Computed values

With DFT-r2SCAN, we obtain for the (010) surface of VSn2 in Fddd (outermost layer Sn, subsurface V2Sn2) a direction-averaged surface stress (tensile positive) of 0.3 N/m.

Calculations on the (001) surface of UGeS in P4/nmm (outermost layer S, subsurface U) with DFT-r2SCAN yield a direction-averaged surface stress (tensile positive) of 2.1 N/m.

Calculations on the (10-10) surface of C14 TiZn2 in P63/mmc (ending in half a plane of Zn over 2 Zn and Ti2Zn) with DFT-r2SCAN yield a direction-averaged surface stress (tensile positive) of 1.7 N/m.

Calculations on the (10-10) surface of Sc9Mg3O2 in P-3m1 (outermost layer half a plane of Sc, subsurface ScMgO, 2 Sc and ScMg) with DFT-r2SCAN yield a direction-averaged surface stress (tensile positive) of 0.2 N/m.

With DFT-r2SCAN, we obtain for the (001) surface of MgTiZn2 in P4/mmm (outermost layer half a plane of MgTi, subsurface 2 Zn) a direction-averaged surface stress (tensile positive) of 1.3 N/m.

Calculations on the (10-14) surface of NaTmS2 in R-3m (outermost layer S, subsurface NaTm) with DFT-r2SCAN (remark: 4f levels left out) yield a direction-averaged surface stress (tensile positive) of 0.8 N/m.

With DFT-r2SCAN, we obtain for the (101) surface of Ca5Zn2In in I4/mcm (outermost layer half a plane of Ca, subsurface Ca and Zn) a direction-averaged surface stress (tensile positive) of 0.4 N/m.

With DFT-r2SCAN, we obtain for the (100) surface of EuPdH3 in Pm-3m (outermost layer half a plane of PdH2, subsurface EuH) a direction-averaged surface stress (tensile positive) of 0.4 N/m.

With DFT-r2SCAN, we obtain for the (110) surface of UOsB4 in Cmmm (outermost layer 2 B, subsurface U) a direction-averaged surface stress (tensile positive) of 3.8 N/m.

With DFT-r2SCAN, we obtain for the (100) surface of CaMg2Ga in Cmcm (ending in CaMg2Ga over CaMg2Ga) a direction-averaged surface stress (tensile positive) of 0.1 N/m.

With r²SCAN+rVV10, we obtain for the (001) surface of Y5AlTe4 in I4/m (outermost layer Y5AlTe4, subsurface Y5AlTe4) a direction-averaged surface stress (tensile positive) of 1.2 N/m.

With r²SCAN+rVV10, we obtain for the (201) surface of In3Se2S2 in C2/m (outermost layer half a plane of In, subsurface Se) a direction-averaged surface stress (tensile positive) of 1.0 N/m.

With r²SCAN+rVV10, we obtain for the (001) surface of AgCuSnTe3 in P21/m (ending in AgTe2 over Sn) a direction-averaged surface stress (tensile positive) of 0.4 N/m.

With DFT-r2SCAN, we obtain for the (100) surface of DyCoGa5 in P4/mmm (outermost layer half a plane of Ga, subsurface DyCoGa2) a direction-averaged surface stress (tensile positive) of 1.7 N/m.

With DFT-r2SCAN, we obtain for the (100) surface of Hf3P2 in Pnma (outermost layer Hf, subsurface P) a direction-averaged surface stress (tensile positive) of 0.4 N/m.

Calculations on the (20-1) surface of MoMn2P12 in C2/c (outermost layer P, subsurface P, P and P) with DFT-r2SCAN yield a direction-averaged surface stress (tensile positive) of 1.2 N/m.